- HfTi3V2Si4Ge2 in Pmm2: PET-OMat-S (machine-learned potential) (remark: doubtful: the cell and its end members may not have kept one structure) energy of mixing from Ti2VSi2Ge and Hf2VSi2Ge in the Cmmm structure 8.663 meV/atom